Simulation summary

A Ge atom (bonded to 1 H at 1.62 Å and 3 Ge at 2.44 Å; bonded to the added H; 3.9 Å into the Ge from the interface) at interstitial H (charge -1; 5.0 Å into the Ge from the interface) in a stack of GeO2/Ge(001) interface was studied in HSE06 ΔSCF (remark: atoms' shifts narrowly missed their lab check; one small model of the interface), where its core-level Ge 2p binding-energy shift (relative to the mean line inside the Ge without the defect) equals -0.44 eV.

Within LAK on r²SCAN geometries, an In atom (bonded to 6 O; 3.83 Å from the defect) at an O vacancy (charge 0; the missing O was bonded to 2 In and 1 Zn; nearest metals In at 1.8 Å, Zn at 2.0 Å, In at 2.1 Å, In at 3.5 Å and Ga at 3.5 Å) in amorphous In-Ga-Zn oxide (In:Ga:Zn = 4:2:3) (remark: such values missed their lab check, which had only other elements; a learned potential made the glass; the sign means little, as η is near 1) is found to have a quadrupole coupling C_Q of ¹¹⁵In of -79 MHz.

Within r²SCAN+rVV10 on rev-vdW-DF2 geometries, an ordered monolayer of the alkene C12H7F17 (C-H* + R-CH=CH2 → C-CH2CH2R*, R = 1H,1H,2H,2H-perfluorodecyl) on H-saturated diamond(111) with a single H bonded to each surface C atom (1-molecule cell, 3.04 molecules/nm²) (remark: this kind of calculation missed its lab check; such changes were mostly too negative) is found to have a change in work function on coating (the step in the vacuum level, with no band bending) of 0.58 eV.

extra O atom at an interstitial site near the SiO2/Si3N4 interface (depth of 1.5 Å in amorphous Si3N4 from interface 2, 3 Si neighbor(s) in charge state +2, 2 Si neighbor(s) in charge state -2) was studied in HSE06 (remark: one site in one model; the defect moves or rebonds away from this site; its depth differs with its charge; this method missed its lab check), where its transition level above valence band of amorphous Si3N4 (0/-2) equals 2.00 eV, its transition level below conduction band of amorphous Si3N4 (0/-2) equals 2.45 eV, its transition level above valence band of amorphous SiO2 (0/-2) equals 4.33 eV and its transition level below conduction band of amorphous SiO2 (0/-2) equals 3.14 eV.

The reaction N-Ta(NH2)2(NMe2)2* + NH3 → N-Ta(NH2)3(NMe2)* + HNMe2 (co-reactant's ligand exchange; following N-H* + Ta(NMe2)5 → N-Ta(NMe2)4* + HNMe2 and then N-Ta(NMe2)4* + NH3 → N-Ta(NH2)(NMe2)3* + HNMe2 and then N-Ta(NH2)(NMe2)3* + NH3 → N-Ta(NH2)2(NMe2)2* + HNMe2; the grafted Ta is bonded to one NH of the surface) on β-Si3N4(0001) surface with 6.0 NH2/nm² and 6.0 NH/nm² (periodic cell with a 1.50 nm² cross section) was studied in r²SCAN+rVV10 (remark: not checked against measurements), where its adsorption energy before reaction (negative if bound) equals -0.45 eV, its reaction energy (from the separated reactants to the separated products) equals 0.05 eV and its reaction energy (from the separated reactants to the adsorbed products, before desorption) equals 0.11 eV.

Within r²SCAN with HSE06 band edges, In on Al's site in Ga7AlAs8 in F-43m (an ordered alloy, with the pure elements as reservoirs) (remark: not checked against measurements) is found to have a formation energy with Fermi level in mid gap of 0.64 eV and a most stable charge with Fermi level in mid gap of 0.00 e.

Within r²SCAN-D4//ωB97X-D3(BJ), gaseous MnCp(C2H4)(CO)2⁻ (doublet, in loosely held pieces, anion of: dicarbonyl(cyclopentadienyl)(ethylene)manganese) is found to have an electronic energy of the quartet relative to the doublet of 0.68 eV.

gaseous Zr(SiMe3)(OMe)3 (name: trimethoxo(trimethylsilyl)zirconium) was studied in PBE0-D3(BJ)//ωB97X-D3(BJ) (remark: not checked against measurements), where its vertical ionization energy equals 7.30 eV and its adiabatic ionization energy equals 6.65 eV.

A Cl atom (in Cl2HSi; bonded to Si, and to Ti of the surface; one of 2 alike) of reacted SiHCl3 (split into Cl2HSi (on O and Ti) and Cl (on Ti)) on clean anatase TiO2(101) (surface coverage 0.86 nm⁻²) was studied in r²SCAN on r²SCAN+rVV10 geometries (remark: other products may be lower), where its Bader charge of Cl (ground state) equals -0.74 e, its Bader charge of Cl (with the core hole, counting its charge) equals 0.01 e and its adsorbate's gain of Bader electrons with the core hole (which overstates the charge transfer) equals 0.16.

the gas-phase formation of Ga(CH3)I2 and CH4 from Ga(CH3)2I and HI by protonolysis was studied in transition-state theory with Eckart tunneling on ωB97M-V//ωB97X-D3(BJ) (remark: this method missed its lab check on rates), where its log10 of the rate constant in cm³ molecule⁻¹ s⁻¹ (100 °C, high-pressure limit) equals -19.7, its log10 of the rate constant in cm³ molecule⁻¹ s⁻¹ (200 °C, high-pressure limit) equals -18.3, its log10 of the rate constant in cm³ molecule⁻¹ s⁻¹ (300 °C, high-pressure limit) equals -17.4 and its log10 of the rate constant in cm³ molecule⁻¹ s⁻¹ (400 °C, high-pressure limit) equals -16.7.

An O atom (bonded to 4 In; 2.98 Å from the defect) at an O vacancy (charge +2; the missing O was bonded to 3 In and 1 Zn; nearest metals In at 2.3 Å, In at 2.3 Å, In at 2.6 Å, Zn at 2.7 Å and In at 3.3 Å) in amorphous In-Zn-O with In:Zn = 2:1 was studied in LAK on r²SCAN geometries (remark: such values missed their lab check; a learned potential made the glass; includes a lasting rearrangement of the glass; the sign means little, as η is near 1), where its quadrupole coupling C_Q of ¹⁷O equals -1.11 MHz.

the SiCl(CH3)3* fragmentation step giving SiCl(CH3)2* + CH3* on an Cu(111) slab was studied in RPBE//rev-vdW-DF2 (remark: not checked against measurements), where its reaction energy (each species adsorbed separately) equals 1.08 eV.

the reaction Ni(tmeda)Cl2(g) + 8/3 SiH3CH3(g) → NiSi2(s) + tmeda(g) + 2/3 SiHCl3(g) + 4/3 C2H4(g) + 5 H2(g) (tmeda: tetramethylethylenediamine) was studied in CCSD(T) with measured sublimation enthalpies and rev-vdW-DF2's formation energy of the solid, where its reaction enthalpy at 298 K equals 0.56 eV.

Within r²SCAN with semicore states, a Zn atom (bonded to 5 O at 2.03 to 2.12 Å) in amorphous 5:1:3 indium-gallium-zinc oxide (sample 5, generated by quenching, no defect introduced) (remark: such values missed their lab check; a learned potential made the glass) is found to have a quadrupole coupling C_Q of ⁶⁷Zn of 16.9 MHz.

A pair made of a C-site vacancy and Al replacing Si in 4H-carborundum (charge-state-specific ground-state geometry) was studied in HSE06 (remark: not checked against measurements), where its relaxation volume (charge 0) equals 1.4 Å³, its slope of the formation energy with tensile biaxial strain in the (001) plane (charge 0) equals 62 meV/%, its slope of the formation energy with tensile strain under uniaxial stress along [100] (charge 0, minimum over orientations) equals 15 meV/% and its slope of the formation energy with tensile strain under uniaxial stress along [100] (charge 0, maximum over orientations) equals 44 meV/%.

Within HISS + one-dimensional multiphonon theory with HSE06 coupling, Ru replacing In in bixbyite diindium trioxide in Ia-3 (6-fold O-coordinated In site, mean distance 2.18 Å, total magnetic moment 2 μB for q = +1 and 1 μB for q = 0) (remark: the carrier changes its orbital on the way; a real capture probably passes through an excited state; the host also self-traps holes; from an extrapolated curve; other routes probably dominate; such values missed their lab check badly, and real capture can be far faster) is found to have a direct multiphonon capture cross-section at 300 K (hole capture at charge 0) of 2.5e-24 cm².